Ru [P63/mmc], in biaxial tension in (10-10), equal strains in the plane, free along its normal by r2SCAN (remark: past the first instability in r2SCAN) => distance between the Ru-Ru neighbours that the load stretches most (at 6% biaxial strain) 2.866 Å, distance between the Ru-Ru neighbours that the load stretches most (at 8% biaxial strain) 2.921 Å, distance between the Ru-Ru neighbours that the load stretches most (at 10% biaxial strain) 2.975 Å, distance between the Ru-Ru neighbours that the load stretches most (at 12% biaxial strain) 3.029 Å, distance between the Ru-Ru neighbours that the load stretches most (at 13% biaxial strain) 3.056 Å, distance between the Ru-Ru neighbours that the load stretches most (at 14% biaxial strain) 3.083 Å
AlRu [Pm-3m], under (123)[-1-11] shear, all other stress components relaxed by r2SCAN => distance between the Ru-Ru neighbours that the load stretches most (at 0% shear strain) 2.981 Å, distance between the Ru-Ru neighbours that the load stretches most (at 1.4% shear strain) 3.003 Å, distance between the Ru-Ru neighbours that the load stretches most (at 3.5% shear strain) 3.037 Å, distance between the Ru-Ru neighbours that the load stretches most (at 7% shear strain) 3.096 Å, distance between the Ru-Ru neighbours that the load stretches most (at 10.5% shear strain) 3.157 Å, distance between the Ru-Ru neighbours that the load stretches most (at 14% shear strain) 3.220 Å